DFT results

When TaN [P-6m2] (WC-type structure, in compression along [2-1-10], other stresses relaxed) is calculated with r2SCAN, the min. phonon freq. (16% compressive strain, small-supercell q-points, excl. Γ acoustic modes, imaginary if < 0) is 3.94 THz and the min. phonon freq. (20% compressive strain, small-supercell q-points, excl. Γ acoustic modes, imaginary if < 0) is 3.53 THz. We ran r2SCAN on hexagonal AlN [P63mc, No. 186] (wurtzite phase, under pure shear stress on the (0001) plane in the [1-100] direction) and found that its frequency of the softest non-translational phonon mode in a small supercell under 24.5% shear strain (negative values denote imaginary modes) is 3.25 THz. We ran r2SCAN on cubic TiN [Fm-3m, No. 225] ([110] compression with full transverse and shear relaxation) and found that its min. phonon freq. (14% compressive strain, small-supercell q-points, excl. Γ acoustic modes, imaginary if < 0) is 5.24 THz and its min. phonon freq. (18% compressive strain, small-supercell q-points, excl. Γ acoustic modes, imaginary if < 0) is 4.05 THz. When cubic W [Im-3m, No. 229] (sheared along [-1-11] on (112), cell otherwise free to relax) is calculated with r2SCAN, the frequency of the softest non-translational phonon mode in a small supercell under 17.5% shear strain (negative values denote imaginary modes) is 2.56 THz. When cubic Rh [Fm-3m, No. 225] (sheared along [11-2] on the (111) plane with hydrostatic pressure held at 8 GPa, remaining stresses relaxed, stress and strain referenced to the hydrostatically compressed crystal) is calculated with r2SCAN, the frequency of the softest non-translational phonon mode in a small supercell under 12.2% shear strain (negative values denote imaginary modes) is 1.33 THz. When LiTaO3 [R3c] (LiNbO3-type structure, in compression along [10-10], other stresses relaxed) is calculated with r2SCAN (remark: past the first instability in r2SCAN), the min. phonon freq. (18% compressive strain, small-supercell q-points, excl. Γ acoustic modes, imaginary if < 0) is 0.47 THz and the min. phonon freq. (20% compressive strain, small-supercell q-points, excl. Γ acoustic modes, imaginary if < 0) is -1.59 THz. We ran r2SCAN on cubic RuAl [Pm-3m, No. 221] (sheared along [-1-11] on (123), cell otherwise free to relax) (remark: past the first instability in r2SCAN) and found that its frequency of the softest non-translational phonon mode in a small supercell under 21% shear strain (negative values denote imaginary modes) is -1.58 THz and its frequency of the softest non-translational phonon mode in a small supercell under 24.5% shear strain (negative values denote imaginary modes) is -2.90 THz. When tetragonal WSi2 [I4/mmm, No. 139] (C11b structure, equibiaxial tension in the (001) plane, out-of-plane stress relaxed) is calculated with r2SCAN (remark: past the first instability in r2SCAN), the minimum phonon frequency over q-points commensurate with a small supercell at a biaxial strain of 14% (excluding acoustic modes at Γ, imaginary given as negative) is -2.37 THz.